First-principles data

Task: estimate the LAK ΔSCF on r2SCAN geometries result for a Zn atom (neighbours O at 1.97, 1.97, 1.97 and 1.99 Å; nearest metal Ga at 2.95 Å; 2.4 Å from the defect) at interstitial H (charge +1; as a hydroxyl; nearest metals Ga at 2.3 Å, Zn at 2.4 Å, Zn at 2.6 Å, In at 2.8 Å and In at 2.8 Å) in InGaZnO4 (amorphous) (remark: not checked against measurements; a learned potential made the glass; includes a lasting rearrangement of the glass; without the cell's charged background, about 0.2 eV higher per unit of positive charge).
Answer: Zn 2p chemical shift in binding energy, referenced to the average of all Zn sites in the defect-free film -0.35 eV